Compound  Space group  Case  Functional  Surface energy [J/m2]
YRh3C (110)  Pm-3m  -  r²SCAN  2.01
TaNiB2  Pnma  (201) surface, no spin  r²SCAN  3.07
YSnP2 (10-17)  R-3m  -  r²SCAN  0.51
PrPd2Ag7 (001)  P4/mmm  -  r²SCAN  0.90
rock salt SnP (100)  Fm-3m  -  r²SCAN  0.47
cubic perovskite KNiF3 (210)  -  -  r2SCAN+U  0.85
Nb12AlGe2Sb (100)  Fm-3  -  GGA-PBEsol  2.28
WNiB2 (001)  P21/m  NSP calculation  r²SCAN  2.46